Simulation summary

* tetragonal (P42/nmc) ZrO2 with Er on 6.25% of the cation sites and compensating vacancies on 1.56% of the O sites, clamped to the polar phase's (001) plane at -2% biaxial strain, in its own lowest orientation, one quasi-random Zr30Er2O63 cell: r²SCAN+rVV10 mean Bader charge on Er atoms 2.23 e, mean Bader charge on Zr atoms 2.69 e, mean Bader charge on O atoms -1.35 e
* P42/nmc tetragonal Hf0.5Zr0.5O2, Er on 6.25% of cation sites, compensating O vacancies on 1.56% of O sites, epitaxially strained to the (001) plane of the polar phase at +2% biaxial strain, in its own lowest-energy orientation, single Hf15Zr15Er2O63 SQS: r²SCAN+rVV10 (remark: the tetragonal cell is distorted, and is tetragonal only on average) mean Bader charge on Er atoms 2.21 e, mean Bader charge on Hf atoms 2.71 e, mean Bader charge on Zr atoms 2.68 e, mean Bader charge on O atoms -1.35 e